First-principles data

Formula, Symmetry, Functional, Wavenumber ν̃ of the most intense IR line [1/cm], Infrared intensity I_IR of the strongest IR-active phonon [km/mol], sum of IR intensities [km/mol], Highest polar LO phonon frequency [1/cm]
trigonal YCu3S3, P-31m, r²SCAN, 224, 828, 2151, 315
monoclinic CuMg(SO4)2, P21/c, r2SCAN and HSE06, 1199, 1513, 8226, 1295
monoclinic C6H16Cl2N2O3, P21, r2SCAN+rVV10 and r2SCAN, 3022, 2458, 17052, 3397
triclinic LaB2O4Cl, P-1, r²SCAN, 1387, 2294, 7289, 1565
NiAs-type MnSe, -, r2SCAN and HSE06, 143, 467, 671, 237
monoclinic KNaZnO2, C2/c, r²SCAN, 334, 603, 1734, 557
monoclinic Pt2SnSe6, C2/m, r2SCAN+rVV10 and r2SCAN, 160, 212, 970, 238
Rb2UO4, I4/mmm, r²SCAN, 424, 3989, 6568, 766
cubic ZnCoCr4O8, F-43m, r2SCAN+U and HSE06, 485, 6429, 9136, 716
low-temperature Tl3PbBr5, -, r2SCAN+rVV10 and r2SCAN, 53, 190, 1102, 141
tetragonal Nb2Co2InSb, I-42d, r²SCAN, 260, 1772, 4803, 313
trigonal SrRhTeO6, P312, r2SCAN and HSE06, 474, 2946, 5363, 696
apatite-type Ba5Mn3O12F, -, r2SCAN+U and HSE06, 764, 5206, 12356, 853
monoclinic SrCa3Cu2O6, Cm, r2SCAN and HSE06, 631, 983, 7018, 705
SrTiF6, R-3, r²SCAN, 537, 1740, 3276, 690
triclinic SrGeO3, P-1, r²SCAN, 757, 349, 2515, 856
triclinic SnP2O7, P-1, r²SCAN, 984, 1931, 8225, 1284
tetragonal MgCdS2, I-42d, r²SCAN, 320, 332, 1302, 395
La3MgAlSe7, P63, r2SCAN+rVV10 and r2SCAN, 163, 959, 4065, 398
MgSiO3 ilmenite, -, r²SCAN, 586, 1813, 3966, 949
tetragonal WOCl4, I4, r2SCAN+rVV10 and r2SCAN, 820, 1809, 2794, 919
dehydroxylated pyrophyllite (Al2Si4O11), P-1, r2SCAN+rVV10 and r2SCAN, 1033, 2520, 12799, 1253
rhombohedral FeAlF6, R-3, r2SCAN+U and HSE06, 583, 1270, 3287, 750
orthorhombic Cu2In2O5, Pna21, r2SCAN and HSE06, 460, 1172, 4858, 648